Calculated properties

Task: estimate the r2SCAN on r2SCAN+rVV10 geometries result for a surface Cu atom (bonded to 9 Cu, and to I of the adsorbate; 0.1 Å above the adsorbate-free surface's top heavy atom) beside intact adsorbed HI on bare Cu(111) (coverage 1.14 per nm²) (remark: at best metastable, as a reacted form is lower).
Answer: atoms-in-molecules (AIM) charge on Cu in the ground state 0.03 e and q_Bader(Cu) with the core hole (hole charge included) 0.53 e